Compound  Case  Functional  Remark  Vertical emission energy for recombination of a conduction band electron with the defect in charge state +2 [eV]
baddeleyite-type hafnium oxide  nickel at the hafnium position, spin-polarized, total moment 2 μB at charge state +2 and 1 μB at charge state +1  DD-r2SCAN  the same atoms are lower as another defect; such values missed their lab check  4.65